1. iridium cobalt silicide (Ir6CoSi7) (P4/mmm): DFT (r2SCAN) (remark: without LO-TO splitting) highest Γ-point phonon frequency 455 cm^-1
2. AuRbCs4O2Se (P4/mmm): SevenNet-l3i5 (machine-learned potential) (remark: without LO-TO splitting) highest Γ-point phonon frequency 522 cm^-1
3. AgSbSe (Pnma): DFT (PBEsol) (remark: without LO-TO splitting) highest Γ-point phonon frequency 223 cm^-1
4. intermetallic VMo3Au2 (P1): PET-MAD-S 1.6 (machine-learned potential) (remark: without LO-TO splitting) highest Γ-point phonon frequency 273 cm^-1
5. Cu3InO6 (Cmmm): MACE-MPA-0 (machine-learned potential) (remark: without LO-TO splitting) highest Γ-point phonon frequency 515 cm^-1
6. Zn3Mg3Se5Te (P3m1): SevenNet-l3i5 (machine-learned potential) (remark: without LO-TO splitting) highest Γ-point phonon frequency 288 cm^-1
7. C10H2I2O2S2 (P2_1/c): r2SCAN+D3(BJ) (remark: without LO-TO splitting) highest Γ-point phonon frequency 3200 cm^-1
8. Ni7Pd2 (P-62m): DFT (r2SCAN) (remark: doubtful: the result may have an error that comes from the set-up or the analysis; without LO-TO splitting) highest Γ-point phonon frequency 272 cm^-1
9. KGeBiI6 (P312): DFT (PBEsol) (remark: without LO-TO splitting) highest Γ-point phonon frequency 149 cm^-1
10. zirconium platinum germanide (Zr3Pt4Ge4) (Immm): PET-OMat-S (machine-learned potential) (remark: without LO-TO splitting) highest Γ-point phonon frequency 279 cm^-1
11. cesium rubidium lanthanum fluoride (Cs2RbLaF6) (Fm-3m): DFT (PBEsol) (remark: without LO-TO splitting) highest Γ-point phonon frequency 466 cm^-1
12. Ti2CoAl3 (P63/mmc): EAM (force field) (remark: doubtful: it relaxed to a cell whose proportions differ from the given one's by over 8%; without LO-TO splitting) highest Γ-point phonon frequency 436 cm^-1
13. scandium aluminum carbide (ScAl3C3) (P6_3/mmc): PET-OMat-S (machine-learned potential) (remark: without LO-TO splitting) highest Γ-point phonon frequency 767 cm^-1
14. scandium rhodium zinc boride (Sc2Rh4Zn2B) (I4/mmm): DFT (PBEsol) (remark: without LO-TO splitting) highest Γ-point phonon frequency 625 cm^-1
15. intermetallic CrCoAl (I4mm): DFT (PBEsol) (remark: without LO-TO splitting) highest Γ-point phonon frequency 369 cm^-1
16. HfCr2AlC2 (P63/mmc): PET-OMat-S (machine-learned potential) (remark: without LO-TO splitting) highest Γ-point phonon frequency 626 cm^-1
17. intermetallic Au2CuSn4 (C2/m): PET-OMAD-S (machine-learned potential) (remark: without LO-TO splitting) highest Γ-point phonon frequency 193 cm^-1
18. intermetallic Co3AgCu4 (Cm): PET-OMat-S (machine-learned potential) (remark: without LO-TO splitting) highest Γ-point phonon frequency 268 cm^-1
19. C8H16N2O8S2 (P-1), pressurized to 2 GPa: rVV10 (remark: without LO-TO splitting) highest Γ-point phonon frequency 3277 cm^-1
20. barium gold silicide (BaAu2Si) (P6_3/mmc): DFT (PBEsol) (remark: without LO-TO splitting) highest Γ-point phonon frequency 232 cm^-1
21. SiH8 (I-4m2), pressurized to 0.5 GPa: HSE06+D3 (remark: without LO-TO splitting) highest Γ-point phonon frequency 4339 cm^-1
22. tungsten ruthenium cobalt silicide (WRu3CoSi5) (P4mm): PET-OMat-S (machine-learned potential) (remark: without LO-TO splitting) highest Γ-point phonon frequency 448 cm^-1
23. Be2Mg3Se4Te (R3m): PET-OMat-S (machine-learned potential) (remark: without LO-TO splitting) highest Γ-point phonon frequency 529 cm^-1
24. cesium molybdenum bromide (CsMoBr6) (R-3m): MACE-MPA-0 (machine-learned potential) (remark: without LO-TO splitting) highest Γ-point phonon frequency 224 cm^-1